Calculated properties

TiNiCo6 (space group P4/mmm) (P4/mmm order with 33% unlike pairs) was studied in WC, where its average DOS within approximately ±0.4 eV of the Fermi level equals 1.089 states/eV per atom, its spin polarization near the Fermi level equals -64.37 % and its max. atomic spin moment ms equals 1.655 μB.

Within GFN1-xTB (tight binding), TiW4Se10 (space group No. 164) is found to have an average DOS within approximately ±0.4 eV of the Fermi level of 0.569 states/eV per atom.

MoWSi4 (space group No. 129) was studied in HSE06, where its average DOS within approximately ±0.4 eV of the Fermi level equals 0.052 states/eV per atom.

Within MS-PBEl, Fe2Co9Pd (space group No. 156) is found to have an average DOS within approximately ±0.4 eV of the Fermi level of 0.819 states/eV per atom, a spin polarization near the Fermi level of -61.99 % and a max. atomic spin moment ms of 2.729 μB.